Computed values

Formula  Symmetry  Theory  Remark  ΔH_f [eV/atom]  measured
Cs3ReO4  Imm2, orthorhombic  AM05  doubtful: it includes the strain energy of another functional's geometry  -1.58  -
Zn3Hg2SeTe4  R3m, rhombohedral  SCAN+rVV10  doubtful: it includes the strain energy of another functional's geometry  -0.32  -
ScAu6Bi  P4/mmm, tetragonal  SevenNet-l3i5 (machine-learned potential)  doubtful: it relaxed to a cell whose proportions differ from the given one's by over 8%  -0.28  -
W3MoSe8  P-6m2, hexagonal  r2SCAN+D3(BJ)  -  -0.65  -
Mg3Pt4Ga  P4/mmm  LDA  doubtful: it includes the strain energy of another functional's geometry  -0.81  -
Au6In2Ge  C2/m, monoclinic  r²SCAN  -  -0.06  -
SrAg6As2  P4/mmm, tetragonal  r²SCAN  -  -0.29  -
Gd3S2F4  I4/mmm  HSE  doubtful: it includes the strain energy of another functional's geometry  -3.30  -
LaYAsSb  R3m, rhombohedral  r²SCAN  -  -1.63  -
Zr6CuAuAl4  I4/mmm, tetragonal  GGA-PBEsol  -  -0.44  -
ZnInBiTe  R3m, rhombohedral  r²SCAN  -  -0.25  -
Cu7Fe  I4/mmm, tetragonal  BEEF-vdW  doubtful: it includes the strain energy of another functional's geometry  0.13  -
CoPtSi4  P4/mmm  GGA-PBEsol  -  -0.56  -
Ge5S3Se6Te  P3m1, trigonal  N12  doubtful: it includes the strain energy of another functional's geometry  -0.10  -
Fe2NiRhGe8  Immm, orthorhombic  r²SCAN  -  0.05  -
GeSb2Te4  I-4m2, tetragonal  LDA  doubtful: it includes the strain energy of another functional's geometry  0.01  GeSb2Te4 (layered tetradymite-like, R-3m): formation enthalpy -79.14 kJ/mol, or -0.1172 eV/atom (298 K, silver-saturated, extrapolated from 455-505 K, EMF of galvanic cells)